Computed values

1. zinc blende ZnS, Al-for-Zn substitution adjacent to a S monovacancy (Al(Zn)–V(S)), net charge -1 e: r2SCAN (remark: such values missed their lab check, which had only other elements) initial-state S 2p binding-energy shift from the perfect crystal (mean over 2 atoms 4.1 Å from the defect's centre) -0.52 eV, initial-state S 2p binding-energy shift from the perfect crystal (one atom 4.4 Å from the defect's centre) -0.79 eV, initial-state S 2p binding-energy shift from the perfect crystal (mean over 2 atoms 4.8 Å from the defect's centre) -0.64 eV, initial-state Zn 2p binding-energy shift from the perfect crystal (one atom 5.3 Å from the defect's centre) -0.52 eV
2. 2H-MoS2 (space group P63/mmc), Re-for-Mo substitution adjacent to a Se-for-S substitution (Re(Mo)–Se(S)), 2H polytype, experimental lattice constants, charge state +1: r2SCAN (remark: such values missed their lab check, which had only other elements) initial-state S 2p binding-energy shift from the perfect crystal (mean over 3 atoms 2.5 Å from the defect's centre) 0.69 eV, initial-state Mo 3d binding-energy shift from the perfect crystal (mean over 2 atoms 2.6 Å from the defect's centre) 0.41 eV, initial-state S 2p binding-energy shift from the perfect crystal (mean over 2 atoms 3.4 Å from the defect's centre, the lower in value of 2 sorts there) 0.39 eV, initial-state S 2p binding-energy shift from the perfect crystal (mean over 2 atoms 3.4 Å from the defect's centre, the higher in value of 2 sorts there) 0.67 eV, initial-state Mo 3d binding-energy shift from the perfect crystal (mean over 2 atoms 3.4 Å from the defect's centre) 0.46 eV, initial-state Mo 3d binding-energy shift from the perfect crystal (mean over 2 atoms 4.1 Å from the defect's centre) 0.45 eV